Within r²SCAN+rVV10 with HSE06 band edges, a F dopant on a S site in β-potassium bismuth sulfide (in the growth that favours it most) is found to have a formation energy with Fermi level in mid gap of 0.26 eV.